RPBE//r2SCAN+rVV10 gives the reaction 1/2 O2(g) → O(surface) on Ge(100)-(2×1) with each dimer capped by two Cl, one per atom, plus 1.6 adsorbed O per nm² (1.28 nm² cell) (remark: r2SCAN+rVV10 missed its lab check on metals; a rebuilt layer, which a real surface needn't reach) a mean reaction energy (from zero up to this coverage) of -1.86 eV and a mean reaction energy (from 0.8 per nm² up to this coverage) of -1.87 eV.